First-principles data

Ga on As's site near the interface of HfO2 on GaAs(110), 1.1 Å into the GaAs from interface 1, the upper (110) face of GaAs against HfO2, at a site bonded to 3 Ga + 1 Hf by HSE06 hybrid DFT (remark: one site in one model; this method missed its lab check) → isotropic Ga-69 hyperfine coupling constant of the atom with the largest spin density, charge state -1 383.7 MHz